First-principles data

crystal; symmetry; method; density of states within about 0.2 eV of the Fermi energy [states/eV per atom]; G_H [GPa]; VRH-averaged elastic modulus E [GPa]; C11 [GPa]; C12 [GPa]; C13 [GPa]
tetragonal Sc2PdAu3; P4mm, tetragonal; PBEsol; 0.459; 52.78; 140.6; 167.8; 127.1; 105.6